Computed values

1. fcc Pt (111) deposited on orthorhombic BaZnOS (010): r2SCAN+rVV10 shortest nearest-neighbor distance across the interface 2.29 angstrom, interface dipole (ID) 1.50 eV
2. Cu (001)/LaScO3 (010): r2SCAN+rVV10 interfacial separation 1.78 angstrom
3. Si (111) covered by PtSi, with Sc segregation: r²SCAN interfacial energy 0.24 J/m^2
4. hexagonal NiAs (10-10) contact on brownmillerite-type Ca2Al2O5 (010): r2SCAN+rVV10 with HSE06 band edges (remark: this method failed a lab check: a barrier's change between two metals on one substrate) electron injection barrier 2.15 eV, hole injection barrier 3.14 eV